* ScCuB [Cmcm], (100) surface, 6.8 Å film: DFT-LDA N(E) within ~0.2 eV of EF 0.693 states/eV per atom
* C2Ga2TaV3 [P3m1]: r2SCAN+D3(BJ)-ATM N(E) within ~0.2 eV of EF 0.544 states/eV per atom
* AsPt [P6_3/mmc]: HISS N(E) within ~0.2 eV of EF 0.408 states/eV per atom, average band velocity magnitude at EF 7.636 10⁵ m/s
* B2 VRu [Pm-3m], (110) surface, 6.3 Å film: GGA-PBEsol N(E) within ~0.2 eV of EF 1.005 states/eV per atom
* CoCuPt2 (11-20) [R3m], thickness t = 4.0 Å: r2SCAN meta-GGA (remark: doubtful) N(E) within ~0.2 eV of EF 0.661 states/eV per atom, DOS spin polarization near EF -49.87 %
* Ag2AlTi, (110)-oriented film, around 8 angstroms thick, outermost titanium swapped out for tantalum: vdW-DF-C09 N(E) within ~0.2 eV of EF 0.660 states/eV per atom
* Ga2LaNiRh (100) [P4/nmm], thickness t = 8.5 Å: GGA-PBEsol N(E) within ~0.2 eV of EF 0.733 states/eV per atom
* CaO3Ru, (001)-oriented film, around 8 angstroms thick, outermost oxygen swapped out for sulfur: optPBE-vdW N(E) within ~0.2 eV of EF 0.702 states/eV per atom, DOS spin polarization near EF -1.55 %, maximum spin magnetic moment on a single atom 0.344 μ_B
* 1T''-Te2V: rVV10 N(E) within ~0.2 eV of EF 0.633 states/eV per atom, DOS spin polarization near EF -5.70 %, maximum spin magnetic moment on a single atom 0.873 μ_B
* FeGa3Sc4 (110) [P4/mmm], thickness t = 4.5 Å: GGA-PBEsol N(E) within ~0.2 eV of EF 0.783 states/eV per atom
* NiPTa (100) [Pnma], thickness t = 6.0 Å: GGA-PBEsol N(E) within ~0.2 eV of EF 0.753 states/eV per atom
* BaIn2Rh, (001)-oriented film, around 8 angstroms thick, outermost indium swapped out for magnesium: SCAN+rVV10 N(E) within ~0.2 eV of EF 0.539 states/eV per atom